Task: estimate the optPBE-vdW result for AuAlZn [P4/nmm] (1 + 1 superlattice).
Answer: formation energy -0.30 eV/atom

Task: estimate the MACE-MPA-0 (machine-learned potential) result for Ti4CrMoCo2 [Pmma] (2 + 2 superlattice).
Answer: shear modulus (Hill average) 50.15 GPa, Young's modulus (Hill average) 136.2 GPa, Poisson's ratio (Hill average) 0.358, longitudinal speed of sound in a polycrystal 5.771 km/s, transverse speed of sound in a polycrystal 2.715 km/s and elastic Debye temperature 377.9 K

Task: estimate the DFT-r2SCAN result for CuCrTe2 [R-3m, no. 166].
Answer: formation energy -0.17 eV/atom

Q: What does DFT-r2SCAN give for NiAgIn4 [P4/nbm, no. 125] ((1,1) superlattice)?
A: The volume is 20.3 Å³/atom.

Q: What does DFT (LDA) give for V4AlInC2 [P-6m2, no. 187] ((1,1) superlattice)?
A: The density of states within about 0.4 eV of the Fermi level is 0.625 states/eV per atom.

Q: What does DFT-r2SCAN give for Nb4Cr2IrRh [P4/mmm, no. 123] ((1,1) superlattice)?
A: The volume is 15.3 Å³/atom.

Q: What does DFT-HSE06 give for TiSnO4 [P2/c, no. 13] ((1,1) superlattice)?
A: The onset of strong absorption (10 per μm) is 4.780 eV, the reflectance at 589 nm is 14.10 %, the refractive index at 589 nm is 2.202, the extinction coefficient at 589 nm is 0.000, the refractive index at 193 nm is 2.195 and the extinction coefficient at 193 nm is 1.049.

Q: What does LDA (VWN) give for TaNbN2 [Pmm2] (1 + 1 superlattice)?
A: The density of states within about 0.4 eV of the Fermi level is 0.148 states/eV per atom.

Q: What does DFT-r2SCAN give for Ti2SeS [P-6m2, no. 187] ((3,3) superlattice)?
A: The density is 5.375 g/cm³, the mean distance to the nearest neighbour is 2.524 Å, the lattice constant a is 3.348 Å, the lattice constant c is 19.74 Å, the mean distance from Se to its 6 nearest neighbours is 2.587 Å and the mean distance from S to its 6 nearest neighbours is 2.490 Å.

Task: estimate the DFT-r2SCAN result for TiCu5 [Cmmm].
Answer: density of states within about 0.4 eV of the Fermi level 0.685 states/eV per atom

Q: What does DFT (LDA) give for ZrNbC [P-3m1, no. 164] ((2,2) superlattice) (remark: doubtful: it includes the strain energy of another functional's geometry)?
A: The formation energy is -0.58 eV/atom.

Task: estimate the DFT-HSE06 result for LaLuK2F8 [P4/mmm, no. 123] ((2,2) superlattice).
Answer: calculated band gap 8.46 eV

Q: What does DFT-PBEsol give for Pb3SnSe2S2 [Pmm2, no. 25] ((1,1) superlattice)?
A: The volume is 26.6 Å³/atom.

Q: What does DFT-PBEsol give for tetragonal BaO2 [I4/mmm, no. 139]?
A: The mean electron effective mass is 0.55 m_e.

Q: What does DFT-HSE06 give for B2AsP [Pmc2_1, no. 26]?
A: The lattice constant a is 3.265 Å, the lattice constant b is 5.661 Å, the lattice constant c is 5.412 Å, the density is 4.233 g/cm³, the mean distance to the nearest neighbour is 1.978 Å and the mean distance from As to its 4 nearest neighbours is 2.054 Å.

Task: estimate the r2SCAN+D4 result for a sheet of Mg2Ga2S5 (2L, θ = 180°, S atop S).
Answer: electron affinity 3.85 eV

Task: estimate the r2SCAN+rVV10 result for WNi4 [Immm, no. 71] (remark: doubtful: it includes the strain energy of another functional's geometry).
Answer: formation energy 0.05 eV/atom

Q: What does MACE-MPA-0 (machine-learned potential) give for TaMo3 [P4/mmm, no. 123]?
A: The volume is 16.3 Å³/atom.

Task: estimate the DFT-PBEsol result for MoAs [I4_1md, no. 109].
Answer: volume 15.9 Å³/atom

Q: What does rSCAN give for Hf2Ru [P4/mmm, no. 123] (remark: doubtful: it includes the strain energy of another functional's geometry)?
A: The formation energy is -0.55 eV/atom.

Q: What does rVV10 give for ZrNb2Cd [P4_2/mmc, no. 131]?
A: The calculated band gap is 0.00 eV.

Task: estimate the DFT (LDA) result for IrAl5 [P4/mmm].
Answer: formation energy -0.31 eV/atom

Q: What does r2SCAN+D3(BJ) give for 3R-TaSe2 [R3m]?
A: The density of states within about 0.4 eV of the Fermi level is 0.626 states/eV per atom.

Q: What does MACE-MPA-0 (machine-learned potential) give for Mg2LiY [P4/mmm, no. 123] ((1,1) superlattice)?
A: The volume is 24.3 Å³/atom.